Calculated properties

DFT-PBEsol run on Ti4PtLi (P4/mmm), -2.4% biaxial strain in the (110) plane, other dimensions held finished: density of states within about 0.2 eV of the Fermi level = 0.552 states/eV per atom, energy relative to the unstrained cell = 10.97 meV/atom, mean in-plane stress, positive in tension = -4.905 GPa
r2SCAN+SOC run on tetragonal Mg-Fe-Pt compound MgFePt2 (P4/mmm), ε_biax = -0.5% in the (001) plane finished: density of states within about 0.2 eV of the Fermi level = 0.482 states/eV per atom, largest spin moment on one atom = 3.328 μB, largest orbital moment on one atom, in size = 0.061 μB
optB88-vdW run on orthorhombic Co4AlIn2Ge (cobalt aluminum indium germanide) (Pmmm), ε_biax = +4.5% in the (001) plane finished: density of states within about 0.2 eV of the Fermi level = 0.590 states/eV per atom, spin polarisation near the Fermi level = 24.61 %, largest spin moment on one atom = 0.630 μB
HISS run on tetragonal Zr-Ag-Ga compound Zr4AgGa (I422), under uniaxial strain of -2.4% in the [100] direction finished: density of states within about 0.2 eV of the Fermi level = 0.831 states/eV per atom
DFT-HSE06 run on SnPtGe (F-43m), on the lattice of SnCoGe finished: density of states within about 0.2 eV of the Fermi level = 0.280 states/eV per atom, mean Fermi velocity = 8.316 10⁵ m/s
DFT-HSE06 run on tetragonal Au-Cu compound Au3Cu (I4/mmm), ε_biax = +2.4% in the (100) plane finished: density of states within about 0.2 eV of the Fermi level = 0.210 states/eV per atom, mean Fermi velocity = 14.29 10⁵ m/s, energy relative to the unstrained cell = 2.740 meV/atom, mean in-plane stress, positive in tension = 1.095 GPa
DFT-PBEsol run on tetragonal Pd-In compound PdIn6 (P4/mmm) finished: density of states within about 0.2 eV of the Fermi level = 0.457 states/eV per atom
DFT-PBEsol run on hexagonal Pt-Pd compound PtPd (P-6m2) finished: density of states within about 0.2 eV of the Fermi level = 2.017 states/eV per atom, mean Fermi velocity = 2.781 10⁵ m/s, shear modulus (Hill average) = 59.16 GPa, Young's modulus (Hill average) = 164.3 GPa, elastic constant C11 = 378.2 GPa, elastic constant C12 = 214.3 GPa
HSE12 run on tetragonal Hf-Nb-Cu compound HfNbCu (P4/nmm) finished: density of states within about 0.2 eV of the Fermi level = 0.583 states/eV per atom
AM05 run on trigonal Ta-Mo compound TaMo5 (P-3m1) finished: density of states within about 0.2 eV of the Fermi level = 0.526 states/eV per atom
DFT-r2SCAN run on tetragonal Ti4ZrN4 (titanium zirconium nitride) (I4/m), lattice fixed to that of Hf4ZrN4 finished: density of states within about 0.2 eV of the Fermi level = 0.573 states/eV per atom
SCAN run on tetragonal W-Ti-Al compound W2TiAl (P4_2/mmc) finished: density of states within about 0.2 eV of the Fermi level = 1.023 states/eV per atom
DFT-r2SCAN run on tetragonal W-Pt-Cd compound WPtCd (P4/nmm) finished: density of states within about 0.2 eV of the Fermi level = 0.419 states/eV per atom
DFT-r2SCAN run on tetragonal Ir-Cd-Al compound Ir2CdAl (P4/mmm), lattice fixed to that of Ir2ZnAl finished: density of states within about 0.2 eV of the Fermi level = 0.248 states/eV per atom
HSEsol run on ZnY3N (Pm-3m), on the lattice of MgY3N finished: density of states within about 0.2 eV of the Fermi level = 0.699 states/eV per atom
DFT-PBEsol run on orthorhombic Ta-Ni-Al compound TaNiAl (Imma), lattice fixed to that of TaAgAl finished: density of states within about 0.2 eV of the Fermi level = 1.152 states/eV per atom